DFT results

adlayer of dmap on Si-terminated NiSi2(111), 1.54 nm² cell, dmap: 1-dimethylamino-2-propoxide by rev-vdW-DF2 -> work function at an adsorbate density of 2.6 nm⁻² 3.31 eV, mean Bader charge per adsorbate at 2.6 per nm² -0.83 e, work function at an adsorbate density of 3.3 nm⁻² 3.22 eV, mean Bader charge per adsorbate at 3.3 per nm² -0.83 e, work function at an adsorbate density of 3.9 nm⁻² 3.46 eV, mean Bader charge per adsorbate at 3.9 per nm² -0.82 e